First-principles data

According to PBE+D3(BJ), MoSeTe (space group P-3m1) (+3% biaxial strain in the (0001) plane, other dimensions held) has an E(ε) − E(0) of 21.58 meV atom⁻¹ and an average in-plane stress (tensile positive) of 5.077 GPa.
According to MACE-MPA-0 (machine-learned potential), Ga2AlP3 (space group Cmc21) (Cmc21 order with 56% unlike pairs) has a total energy with respect to the Cmc21 configuration with 44% unlike-atom pairs of 0.144 meV atom⁻¹.
At the DFT-PBEsol level, AuAgO (space group No. 123) (external pressure of 2.5 GPa) shows an average volume per atom of 15.2 A^3/atom.
According to GLLB-SC, a sheet of Hf2SnS6 has an effective mass of electrons of 0.45 m_0.
According to WC, a free-standing 2D crystal of Sb<sub>2</sub>SeTe<sub>2</sub> (-0.75% uniaxial strain along the shortest lattice vector) (remark: doubtful) has a CBM depth below vacuum of 4.03 eV.
At the DFT (r2SCAN) level, ordered NbAs<sub>0.25</sub>P<sub>0.75</sub> (space group No. 5) shows an average volume per atom of 16.3 A^3/atom.
At the SevenNet-l3i5 (machine-learned potential) level, face-centered cubic ruthenium metal shows a bulk modulus B<sub>0</sub> of 319 GPa. Experiment gives Ru (P63/mmc) a bulk modulus of 316 GPa.
At the DFT-PBEsol level, SnMgNa<sub>2</sub> (space group No. 194) (+3% (0001) biaxial strain) shows a strain along the (0001) plane normal of -0.771 %.